Calculated properties

At the DFT-r2SCAN level, an O atom (neighbours In at 2.04 Å (which has 4 O), In at 2.07 Å (5 O), In at 2.13 Å (5 O); 2.83 Å from the defect) at an O vacancy (charge +2; the missing O was bonded to 3 In; nearest metals In at 2.3 Å, In at 2.4 Å, In at 3.3 Å, In at 3.4 Å and In at 4.0 Å) in a-In2O3 (remark: such values missed their lab check; a learned potential made the glass; includes a lasting rearrangement of the glass) shows a ¹⁷O C_Q of 4.85 MHz and an asymmetry parameter of the nuclear quadrupole interaction of 0.77.
At the r²SCAN ΔSCF on HSE06 geometries level, a Si atom (bonded to 3 O at 1.65 to 1.66 Å and 1 Si at 2.49 Å; 1.4 Å from the defect's centre; 2.8 Å into the amorphous SiO2 from the Si/SiO2 interface at the channel's lower face) at an O vacancy (charge 0; 1.7 Å into the amorphous SiO2 from the SiO2/Hf0.5Zr0.5O2 interface nearest the channel's lower face) in a stack of film of Hf0.5Zr0.5O2 on SiO2-covered Si(001) (remark: atoms' shifts narrowly missed their lab check; one small model of the interface; a final state kept from drawing electrons into an empty level; the frozen core made Si's shifts 12% too large in test molecules; includes this model's interface dipole) shows a Si 2p binding energy shift with respect to the average in the interior of defect-free silicon of 3.69 eV.
At the ωB97X-D3(BJ) level, the gas-phase protolysis MnCp2 + HI → MnCpI + CpH (remark: a ground state's spin is unsure) shows an activation entropy at 298 K and 1 bar (from separated reactants, sextet path) of -140.1 J/(mol K) and a zero-point contribution to the activation enthalpy (from separated reactants, sextet path) of 1.4 kJ/mol.
At the r²SCAN ΔSCF on r²SCAN+rVV10 geometries level, a C atom (in CH3; bonded to 3 H, and to Ge of the surface) of reacted GaMe3 (split into C2H6ClGa (with Cl from the slab, on Cl) and CH3 (on Ge)) on (2×1)-reconstructed Si0.5Ge0.5(100) with each dimer atom capped by a single Cl (surface concentration Γ = 0.82 nm⁻²) (remark: not checked against measurements; one random arrangement of the alloy; other products may be lower) shows a ΔE_B(C 1s) relative to gas-phase TMGa (C bound to 3 H and Ga) of -0.18 eV, a ground-state (initial-state) contribution to the C 1s CLS relative to C bonded to 3 H and Ga in gas-phase GaMe3 of 1.88 eV and a ΔBE_final(C 1s) vs. gas-phase GaMe3, C with 3 H and Ga neighbours of -2.06 eV.